First-principles data

| formula | system | functional | remark | thermodynamic transition level ε(0/-2) relative to the valence band maximum of amorphous La2O3 [eV] |
|---|---|---|---|---|
| oxygen vacancy (V_O) close to the interface between amorphous La2O3 and amorphous HfO2 | 2.2 Å into the amorphous HfO2 from interface 2, at a site bonded to 4 Hf | HISS | one site in one model; the glass itself may hold the carrier; the same calculation in HSE06 missed its lab check | 4.64 |